Computed values

Fe8Al(2-1-13) slab in R-3
functional: r2SCAN
E_vac − E_F: 4.77 eV

HfTi5C6(1 3 1) slab in C2/m
functional: r2SCAN
E_vac − E_F: 4.50 eV

Sc4MnCo6Si(01-11) slab in P-3m1
functional: r2SCAN+rVV10
E_vac − E_F: 3.18 eV

L12 Ni3Ge in Pm-3m, (110) surface
functional: r2SCAN
E_vac − E_F: 4.69 eV

Mn2Fe3Ge(11-20) slab in P6_3/mmc
functional: r2SCAN
E_vac − E_F: 3.72 eV

MnInAs(0 0 1) slab in P4/nmm
functional: r2SCAN
E_vac − E_F: 3.95 eV

MnAl2 in C2/c, (130) surface
functional: r2SCAN
E_vac − E_F: 4.31 eV

NbV2Si(2 1 1) slab in P4_2/mmc
functional: r2SCAN
E_vac − E_F: 3.94 eV

NbMn2(11-20) slab in P6_3/mmc
functional: r2SCAN
E_vac − E_F: 4.13 eV